Calculated properties

Formula  Space group  Case  measured  Method  Remark  Result
tetragonal ordered Mg₀.₅Hg₀.₅Te  I4̄2d  -  -  r2SCAN+rVV10  -  magnetic moment 0.00 μ_B/atom
cubic In₃Ce(110) slab  Pm3̄m  -  -  r2SCAN  -  E_vac − E_F 3.76 eV
triclinic OsAg₂₄P₇Te₃₂  P1  -  -  r2SCAN+rVV10  -  E_form 0.05 eV per atom
tetragonal ordered Mg₀.₂Hg₀.₈Te(001) slab  I4̄m2  -  -  HSE06, as a correction to r2SCAN+rVV10  -  IP (HSE06) 5.07 eV; EA (HSE06, most stable surface) 4.48 eV
CeMg2Rh  Cmcm  (111) surface  -  r2SCAN  perhaps lowered by a distortion  specific surface energy 1.02 J/m²
tetragonal Ga₂BeTe₄  I4̄  -  -  G0W0 with spin-orbit coupling  -  calculated band gap 1.62 eV
tetragonal Ga₂Pd₈Te  P4/mmm  -  -  r2SCAN  -  calculated band gap 0.00 eV
cubic ReW₃(110) slab  Fm3̄m  -  -  r2SCAN  -  E_vac − E_F 4.94 eV
cubic Ca₂Sb₂O₇ (calcium pyroantimonate)  Fd3̄m  -  -  a search for surface states (r2SCAN)  may differ on a face or cut of like energy  calculated total extent of surface states into the band gap 0.56 eV
tetragonal AuMn₂Ti₃  P4/mmm  -  -  r2SCAN  -  E_form -0.24 eV per atom
pyrochlore samarium zirconate(110) slab  -  -  -  r2SCAN  -  E_ads of intact CH₄ with the calculation's own functional -0.39 eV
triclinic Ir₁₇CrLa₂₇  P1  -  -  r2SCAN  -  calculated band gap 0.00 eV
orthorhombic Fe₂Sr₂O₅  Fmmm  -  Fe2Sr2O5 (Ima2): formation enthalpy = -509.6 kcal/mol (298 K)  r2SCANh  -  E_form -2.43 eV per atom
monoclinic WNiCa₂O₆  P2₁/c  -  -  r2SCAN+U  -  ρ 6.05 g cm⁻³; E_compound − E_competing phases -3 meV per atom
V5C2  C2/c  interstitial H  -  r2SCAN  -  E_bind (single H interstitial) 0.39 eV; ΔV on adding one H atom 1.3 Å³; total magnetic moment of the cell with one extra H atom relative to the pristine cell 0.00 Bohr magnetons
warwickite MgGaO₄B(210) slab  -  -  -  r2SCAN+rVV10  -  semi-local DFT electron affinity (EA) 2.56 eV; ionization potential (semilocal DFT) 6.69 eV